| formula | space group | system | theory | remark | result |
|---|---|---|---|---|---|
| Ti$_9$GeO$_{20}$ (121) | I$\bar{4}$ | on: cation | r²SCAN+U | - | E$_{ads}$ (H$_2$O, metal/metalloid ion site) -0.97 eV; E$_{ads}$ (NH$_3$, metal/metalloid ion site) -1.24 eV; cation-site adsorption energy of H$_2$O relative to that of NH$_3$ 0.27 eV |
| Mg7Be8InS16 | P2 | - | r²SCANh | - | theoretical band gap E$_g$ 1.36 eV |
| Ba$_4$LaAsS$_4$ | I4/m | neutral sulfur vacancy, under sulfur-rich conditions | r²SCAN+rVV10 | - | formation energy E$_f$ 4.84 eV |
| Ca9CdO10 | C2/m | - | hybrid DFT (HSE06) | - | theoretical band gap E$_g$ 4.87 eV |
| ZnCrF$_7$ | Imma | - | r²SCAN+rVV10 | the magnetic order is undecided | total magnetic moment per atom 0.11 Bohr magnetons per atom |
| NaGdCd$_{10}$O$_8$S$_4$ | P1 | - | DFT (r2SCAN) | - | E$_f$ -1.24 eV atom⁻¹ |
| ordered In$_{0.25}$Ga$_{0.75}$Sb (120) | Pmn2$_1$ | - | DFT (r2SCAN) | - | specific surface energy 0.46 J/m2 |
| Cu$_2$Be$_3$O$_5$ | I$\bar{4}$m2 | - | r²SCAN+U | - | theoretical smallest direct band-gap energy E$_g$,dir 1.83 eV |